BEEF-vdW on rescaled rev-vdW-DF2 geometries predicts that atomic oxygen incorporated interstitially just below the Si-terminated (10$\bar{1}$2) facet of NbSi$_2$ (1.0 O atoms/nm², most stable site up to 2.15 Å deep) (remark: the same calculation in rev-vdW-DF2 missed its lab check on pure metals) has an absorption energy E$_{abs}$ (O from gaseous H$_2$O minus H$_2$, negative values exothermic) of 0.71 eV and a relative energy vs. surface O of 2.11 eV. RPBE gives N$_2$ on clean Ti(0001) (coverage 0.84 per nm², intact) (remark: the slab's magnetism is unchecked) a shortest N(adsorbate)-Ti(surface) bond length of 1.96 Å. r²SCAN+rVV10 gives one CO2 molecule in hydrogen-free a-SiOC containing 9 at.% carbon (Si$_{42}$C$_{10}$O$_{64}$ cell) (at one cell's bottleneck, centred 2.83 Å from the nearest atom of the undisturbed glass, closest contact C to O 2.84 Å) (remark: the glass is a bond-switching model; for the intact gas, which may also react with the glass; one of the path's saddles is unconfirmed, so the barrier may be too low) a jump length across the barrier of 2.8 Å, a largest shift in position of a glass atom from before to after the hop of 0.0 Å, a saddle-point energy of that single hop relative to its higher-energy endpoint (lower-precision settings) of 0.07 eV and a saddle-point energy of that single hop relative to its lower-energy endpoint (lower-precision settings) of 0.13 eV. r²SCAN+rVV10 predicts that RuCp2 adsorbed on α-cristobalite SiO2(101) with 2.4 OSiMe3 and 2.4 OH per nm² (coverage 0.61 per nm², intact) (remark: one of several forms of this termination) has a minimum non-bonding separation of adsorbate Ru from surface H of 3.15 Å. r²SCAN with a full core hole gives an O atom (neighbours Ga at 1.93 Å (which has 4 O), Zn at 1.99 Å (4 O), Zn at 2.01 Å (4 O), In at 2.32 Å (5 O)) in amorphous oxide with a metal composition of In:Ga:Zn = 1:3:2 (defect-free, quenched sample 1, 1 eV broadening, energy scale calibrated to ZnO's measured peak) (remark: not checked against measurements; a learned potential made the glass) a cross section at the 1st of 3 maxima in the O K-edge NEXAFS spectrum of 1.25 Mb, an O K-edge absorption cross section at the 2nd of 3 peaks of 0.49 Mb and an O K-edge absorption cross section at the 3rd of 3 peaks of 0.43 Mb. DFT-PBEsol gives the band of the Hf-N stretch of N bonded to two C and Hf (mixed with the rock of CH3 bonded to N; the lower in wavenumber of 2 such; one mode per cell) at the reacting site after the step Ge-H* + Hf(NEtMe)4 → Ge-Hf(NEtMe)3* + HNEtMe on Ge(100)-(2×1), with one H on each dimer atom (1.3 nm² cell) (remark: not checked against measurements; the product may have lower forms) an out-of-plane IR intensity per cell of 0.0 km/mol. detailed balance with unit sticking on optB88-vdW//rev-vdW-DF2 gives adsorbed SiF$_4$ on Ir(211) (remark: the same calculation in rev-vdW-DF2 missed its lab check on binding energies) a log10 k$_{des}$(200 °C) in s⁻¹ of 11.8, a log10 k$_{des}$(300 °C) in s⁻¹ of 12.2 and a log10 k$_{des}$(400 °C) in s⁻¹ of 12.4. DFT-r2SCAN predicts that Al on Hf's site next to interstitial H in HfZrO4 [Pc] (polar orthorhombic phase, Hf and Zr in alternate (001) planes, charge -2) has a Bader atomic charge at a single Zr site (distance to defect centre: 2.6 Å) of 2.58 e, a Bader atomic charge at a single Hf site (distance to defect centre: 2.8 Å) of 2.64 e, a Bader atomic charge at a single O site (distance to defect centre: 3.0 Å) of -1.34 e, a Bader atomic charge at a single O site (distance to defect centre: 3.2 Å) of -1.42 e, a mean Bader charge per atom for 2 O atoms lying 3.3 Å from the defect center of -1.36 e and a Bader atomic charge at a single Zr site (distance to defect centre: 3.3 Å) of 2.65 e.